{"compound": "germanium", "system": "germanium self-interstitial (Geᵢ), at the measured lattice, charge +2, atom: Ge with 10 Ge at 2.60 to 2.91 Å, part of the defect", "method": "PBEsol ΔSCF on r²SCAN geometries", "remark": "such values missed their lab check; one k-point can split like atoms by about 0.3 eV; less sure, as charge may have moved towards the hole", "core-level Ge 2p binding-energy shift (relative to the perfect crystal) [eV]": 1.13}